Calculated properties

According to r2SCAN+D3(BJ), Rb<sub>2</sub>ZnO<sub>2</sub> in Ibam has a lowest optical phonon at the zone centre (negative if imaginary) of 54.76 cm⁻¹, a mean electronic relative permittivity of 3.234 and a long-wavelength refractive index (mean over directions) of 1.798. At the hybrid DFT (HSE06) level, Mg<sub>3</sub>Au<sub>2</sub>Cu in Cmmm shows a lowest optical phonon at the zone centre (negative if imaginary) of 41.68 cm⁻¹. According to hybrid DFT (HSE06), Ir2Ag5 in C2/m has a lowest optical phonon at the zone centre (negative if imaginary) of 67.94 cm⁻¹. According to PET-OMat-S (machine-learned potential), h-TiAl<sub>2</sub> has a lowest optical phonon at the zone centre (negative if imaginary) of 212.4 cm⁻¹. According to DFT-PBEsol, CsCu<sub>2</sub>BiCl<sub>6</sub> in R-3 (under uniaxial strain of -3% in the [0001] direction, other dimensions fixed) has a lowest optical phonon at the zone centre (negative if imaginary) of 15.80 cm⁻¹, a mean electronic relative permittivity of 3.722, a long-wavelength refractive index (mean over directions) of 1.929 and a birefringence (extraordinary less ordinary index) of -0.364. According to DFT (r2SCAN), Tl2SeSO5 in P1 (with the lattice vectors of Cs2SeSO5) has a lowest optical phonon at the zone centre (negative if imaginary) of 18.59 cm⁻¹. At the DFT-PBEsol level, ordered AlP<sub>0.25</sub>As<sub>0.75</sub> in Amm2 shows a lowest optical phonon at the zone centre (negative if imaginary) of 70.65 cm⁻¹. According to DFT-PBEsol, Cd<sub>2</sub>Zn<sub>2</sub>SeTe<sub>3</sub> in Pmm2 has a lowest optical phonon at the zone centre (negative if imaginary) of 37.86 cm⁻¹.